Task: estimate the r²SCAN+D3(BJ)-ATM result for Ta5Pt [Cmmm].
Answer: DOS within ~0.2 eV of EF 0.722 states/eV per atom

Q: What does r²SCAN+SOC give for the (101̄0) surface of AlNbC₂ [R3̄m, #166] (9.0 Å thin film)?
A: The DOS within ~0.2 eV of EF is 0.308 states/eV per atom.

Task: estimate the DFT (LDA) result for AuSn₂Sb [R3̄m, #166].
Answer: DOS within ~0.2 eV of EF 0.437 states/eV per atom and average vF 9.590 10⁵ m/s

Q: What does DFT-HSE06 give for ordered Nb₂BSn₀.₅Ge₀.₅ [P6̄m2, #187]?
A: The DOS within ~0.2 eV of EF is 0.424 states/eV per atom.